* Ru2Cr [Pnma]: TM density of states within about 0.4 eV of the Fermi level 0.870 states/eV per atom
* Au2Ca5(001) surface [C2/c], 3.8 Å film: r2SCAN+D3(BJ)-ATM surface energy 0.71 J/m²
* In2SrP2 [R-3m], Zn replacing In, 1 in 14: DFT-LDA (remark: doubtful: it includes the strain energy of another functional's geometry) substitution energy 0.47 eV
* Rb2TeBr4I2 [I4/m]: r2SCAN+rVV10 hole mass (harmonic mean over directions) 1.087 m_e
* IrPdSi2 [P21/m], (010) surface, 10.5 Å film: GGA-PBEsol density of states within about 0.2 eV of the Fermi level 0.368 states/eV per atom
* Bi2SbGaTe6 [Pm], nanosheet, 2 layers: HSE (remark: doubtful) ionization potential 5.26 eV
* Cu5NiPt2 [Pbam]: vdW-DF2 density of states within about 0.4 eV of the Fermi level 0.706 states/eV per atom
* Ni6Au2Pd3Mn [Pmm2]: MACE-MPA-0 (machine-learned potential) transverse speed of sound in a polycrystal 1.758 km/s, elastic Debye temperature 247.8 K